Simulation summary

Formula; Case; Theory; Remark; Result
CH₂CHC on the Al-terminated (110) surface of D0₂₃ ZrAl₃; -; rev-vdW-DF2; -; "smallest bond length between C of the adsorbate and Al of the surface 1.97 angstrom; smallest bond length between C of the adsorbate and Zr of the surface 2.44 angstrom; maximum C–C bond distance in the adsorbate 1.48 angstrom; r_max(C–H), adsorbate-internal bonds 1.11 angstrom"
CH₂CHCH₂/Ni₂Al₃(101̄1) (Al-terminated); -; rev-vdW-DF2; -; "smallest bond length between C of the adsorbate and Al of the surface 2.04 angstrom; C–H bond length in the adsorbate 1.10 angstrom; C–C bond length in the adsorbate 1.54 angstrom"
CH₂CC/NiAl(100) (Al-terminated); -; rev-vdW-DF2; -; "smallest bond length between C of the adsorbate and Al of the surface 1.95 angstrom; smallest bond length between C of the adsorbate and Ni of the surface 2.34 angstrom; C–C bond length in the adsorbate 1.42 angstrom; r_max(C–H), adsorbate-internal bonds 1.10 angstrom"
CC(O)CC(CF3)O adsorbed on Al/Cu-terminated θ-CuAl2(101); -; rev-vdW-DF2; -; "smallest bond length between C of the adsorbate and Al of the surface 1.99 angstrom; smallest bond length between O of the adsorbate and Al of the surface 1.82 angstrom; smallest bond length between C of the adsorbate and Cu of the surface 2.05 angstrom; maximum C–C bond distance in the adsorbate 1.53 angstrom; r_max(C–O), adsorbate-internal bonds 1.33 angstrom; r_max(C–F), adsorbate-internal bonds 1.36 angstrom"
CH adsorbed on Al-terminated Al3Ti(110) precovered with 10.7 C per nm²; 1.4 nm² cell; rev-vdW-DF2; "the surface itself rearranges; the layer rearranges into a lower form than its reference; an adsorbed state may be short-lived; the layer has a lower arrangement that the search missed; may include a further rebuilding of the surface"; "smallest bond length between C of the adsorbate and Al of the surface 2.06 angstrom; smallest bond length between C of the adsorbate and Ti of the surface 2.11 angstrom; C–H bond length in the adsorbate 1.10 angstrom"
Al(C₂H₅)₃Cl adsorbed on Al/Cu-terminated η2-CuAl(001) (axes b < c < a); -; rev-vdW-DF2; -; "smallest bond length between C of the adsorbate and Al of the surface 2.07 angstrom; smallest bond length between Cl of the adsorbate and Al of the surface 2.46 angstrom; r_max(Al–C), adsorbate-internal bonds 2.24 angstrom; maximum C–C bond distance in the adsorbate 1.54 angstrom; Al–Cl bond length in the adsorbate 2.30 angstrom"
CH adsorbed on Al/Co-terminated CoAl(110) precovered with 14.3 Al per nm²; 0.91 nm² cell; rev-vdW-DF2; the surface itself rearranges; "smallest bond length between C of the adsorbate and Al of the surface 1.98 angstrom; C–H bond length in the adsorbate 1.11 angstrom"